First-principles data

Na2Li2SnO4 in No. 12
functional: RS-DDH+SOC
calculated band gap: 5.3 eV

Cr4Ru in No. 87, (001) in-plane biaxial strain of -2%
functional: PBEsol+DMFT
highest long-lived on-site d-electron moment in the paramagnetic (PM) phase: 0.229 μ_B
largest equal-time local magnetic moment of any d shell: 1.951 μ_B
quasiparticle mass enhancement factor m*/m_b: 1.272

Na4Au2PBi in Amm2
functional: TPSS
calculated band gap: 0.4 eV

TaPtCoAl in P4mm
functional: DFT-PBEsol
crystal density: 14.03 g/cm³
mean nearest-neighbour (NN) spacing: 2.531 Å
a: 2.810 Å
cell length c: 6.926 Å
average distance from the Pt site to its 14 nearest neighbors: 2.868 Å

RbAuH2 in No. 166
functional: DFT-PBEsol
effective mass of electrons: 0.55 m0

ZrNbO4F in No. 17
functional: r²SCAN+rVV10
remark: doubtful: it includes the strain energy of another functional's geometry
E_form: -3.3 eV/atom

BaCdSn in P63/mmc
functional: DFT-r2SCAN
E_form: -0.7 eV/atom

Hf2SnPtSe8 in No. 10, uniaxial strain ∥ [100]: +2.4%, transverse dimensions constant
functional: vdW-DF-cx
density of states within about 0.4 eV of the Fermi energy: 0.270 states/eV per atom